According to r²SCAN, Ga1 Mo4 Se4 Te4 (space group F-43m) (+1.5% equibiaxial strain in (001)) has a highest spin magnetic moment among all atomic sites of 0.235 μB.

At the r²SCAN level, Ca1 Fe1 P2 Rh1 (space group F222) (F222 atomic arrangement) shows a cell volume per atom of 15 A^3/atom.

At the r²SCAN level, Co1 Ni1 Pd4 (space group Amm2) (same cell size and shape as IrNiPd4) shows a density of states N(E) averaged over approximately E_F ± 0.2 eV of 0.837 states/eV per atom, a spin polarization P close to the Fermi level of -63.59 % and a highest spin magnetic moment among all atomic sites of 2.281 μB.

According to PBEsol+SOC, Co2 Ni1 Sn1 (space group P4/mmm) (same cell size and shape as Pd2NiSn) has a density of states N(E) averaged over approximately E_F ± 0.2 eV of 1.744 states/eV per atom, a highest spin magnetic moment among all atomic sites of 1.187 μB and a magnitude of the largest atomic orbital magnetic moment of 0.092 μB.

According to PET-OMat-S (machine-learned potential), Na2 Sn1 Te4 Zn1 (space group I-4) has a heat of formation of -0.5 eV atom⁻¹.

According to SG4, Pu1 Rh3 (space group Pm-3m) (remark: without LO-TO splitting) has a highest-frequency Γ mode without LO–TO splitting of 183 cm-1.

According to r2SCAN+D3(BJ), B3 Ga1 N4 (space group Imm2) (P = 2 GPa) has a cell volume per atom of 10 A^3/atom.

According to r²SCAN, Ba2 Cl2 P1 Tl1 (space group P-6m2) (ε_[1-100] = -0.75%, uniaxial) (remark: without LO-TO splitting) has a highest-frequency Γ mode without LO–TO splitting of 251 cm-1.